| formula | space group | case | functional | remark | result |
|---|---|---|---|---|---|
| KRb3Mg4Bi4 | I4mm | - | GGA-PBEsol | - | cell volume per atom 35 Å³ per atom |
| cubic BaMoO3 | - | +3.6% biaxial strain in the (001) plane, other dimensions held | PBEsol+DMFT | - | largest lasting magnetic moment of any d shell in the paramagnetic regime 0.821 μB; maximum short-time (τ = 0) d-shell moment 1.876 μB; mass enhancement factor 1.865 |
| TiPd3Au2 | Cmmm | - | PBEsol+SOC | - | electronic DOS in a window of about ±0.2 eV centered on the Fermi energy 0.493 states/eV per atom |
| BaLiCu2 | R3m | - | HSE06 | - | cell volume per atom 24 Å³ per atom |
| Ag2Si | Immm | - | r²SCAN | - | E_form 0.3 eV/atom |
| Sc3SbBi2 | P-3m1 | - | LDA | - | frequency of the lowest Γ-point optical mode (negative values denote imaginary frequencies) 77.81 1/cm |
| CsOsF6 | R-3m | - | rSCAN | doubtful: it includes the strain energy of another functional's geometry | E_form -2.4 eV/atom |
| ZrSn2S6 | R-3 | - | HSE06+D3(BJ) | - | frequency of the lowest Γ-point optical mode (negative values denote imaginary frequencies) 10.96 1/cm |